DFT results

| Compound | Space group | System | Functional | Remark | Result |
|---|---|---|---|---|---|
| (010)-oriented cotunnite-type calcium hydride surface | - | 5.3 Å thick | r²SCAN | - | distance between the film's outermost nuclei 4.412 Å; shortest distance between two atoms 2.119 Å |
| Al₃In₂ScN₆ | #156 | - | r²SCAN | - | mean electron effective mass 0.28 m_e |
| PbMgNa₂ | #194 | V_Pb⁰ defect, pure-element reservoirs, 32-atom supercell | PET-OMat-S (machine-learned potential) | - | formation energy 1.79 eV |
| Sc5InN6 | C2/m | - | GGA-PBE | - | bulk modulus 192 GPa |
| HfSiC₂ | #156 | P_C defect (site 3 of 6), dopant: P, 16.7% | PW91 | doubtful | net spin moment of the cell 0.075 μB; largest spin moment on one atom 0.053 μB |
| Si₃CGe₂ | #119 | N_C defect, 1 out of 5 | SevenNet-l3i5 (machine-learned potential) | - | substitution energy -0.79 eV |
| (110)-oriented TiZrSi₄ surface | #22 | 8.5 Å thick | GGA-PBEsol | - | surface energy 2.26 J/m2 |
| Ga3AlN4 | Pm | neutral N vacancy (site 1 of 4), 32-atom cell | GGA-PBEsol | doubtful: the moment doesn't fit the electron count, so bands are partly filled on this k-mesh | net spin moment of the cell 0.703 μB; largest spin moment on one atom 0.107 μB |
| Ti2Ni2GeSi | P21/m | (010) surface, 3.7 Å film | LDA | - | density of states within about 0.2 eV of the Fermi level 0.878 states/eV per atom |
| NbOBrI | #5 | - | HSE06@PBE | - | theoretical band gap 1.56 eV |
| Zn₄S₂SeTe | #25 | Cl_S defect (site 1 of 2), 25% Cl-doped, -3% (010) epitaxial strain ({100} in tetragonal indexing) | PBE+D3 | - | theoretical widest gap near the Fermi level 0.502 eV; theoretical gap between filled and empty levels 0.000 eV |
| W₂ZnCdO₈ | #3 | - | GGA-PBEsol | - | volume 11.8 Å³/atom |
| ST12 silicon | - | - | GGA-PBEsol | - | highest zone-centre vibration of the computed cell 507.0 cm⁻¹ |
| Zr₃CN | #148 | Sc_Zr defect, 1 out of 18 | GGA-PBEsol | - | substitution energy 0.32 eV |
| (11-20)-oriented NbLiS₃ surface | #148 | 6.1 Å thick | HSE06@PBE | - | ionization energy 6.96 eV |
| ZnWO4 | P2/c | - | HSE06@PBE | - | theoretical smallest direct gap 4.751 eV |